formula	system	functional	remark	¹⁷O quadrupolar coupling constant C_Q [MHz]
a-InGaZnO4 (cooling rate 270 K/ps)	O atom (bonded to 3 In and 1 Zn; 3.43 Å from the defect) at an O vacancy (charge +2; the missing O was bonded to 1 In and 3 Zn; nearest metals Zn at 1.9 Å, Zn at 2.1 Å, In at 2.6 Å, Zn at 2.9 Å and Ga at 3.3 Å)	HSE06 on r2SCAN geometries	such values missed their lab check; a learned potential made the glass; includes a lasting rearrangement of the glass	3.35